Computed values

## low-density non-crystalline InGaZnO₄ (mass density 4.75 g/cm³), O atom (bonded to 3 In and 1 Zn at 1.93 to 2.33 Å), pristine, quenched model 5
r²SCAN with semicore states results
remark: such values missed their lab check; a learned potential made the glass
¹⁷O C_Q: 1.27 MHz